K2NaLiS2 [Ibam, no. 72] by r2SCAN -> unsigned quadrupole coupling constant (QCC) of Na 1.59 MHz, position of the highest-frequency peak in the sodium NQR spectrum 0.869 MHz, principal EFG component V_zz at the Li site -0.041 ×10²¹ V/m², Li quadrupolar asymmetry parameter η_Q 0.28, unsigned quadrupole coupling constant (QCC) of Li 0.039 MHz, position of the highest-frequency peak in the lithium NQR spectrum 0.020 MHz
Fe10Al6B [P-31m, no. 162] by r2SCAN -> unsigned quadrupole coupling constant (QCC) of B 0.201 MHz, position of the highest-frequency peak in the boron NQR spectrum 0.101 MHz
Ba2CuGa4Ge3 [P-4m2, no. 115] by r2SCAN -> unsigned quadrupole coupling constant (QCC) of Cu 15.9 MHz, position of the highest-frequency peak in the copper NQR spectrum 7.96 MHz
Ni9Ge2S2 [I-4m2, no. 119] by r2SCAN -> unsigned quadrupole coupling constant (QCC) of S 3.94 MHz, position of the highest-frequency peak in the sulfur NQR spectrum 2.02 MHz